According to r2SCAN+U, Cr$_{2}$UO$_{6}$ (P-31m) has a theoretical density of 7.25 g cm⁻³ and a decomposition energy (negative if stable) of -18 meV atom⁻¹. Experiment gives Cr2UO6 (phase not stated) a density of 7.31 g/cm³ (calculated from X-ray cell, powder X-ray diffraction).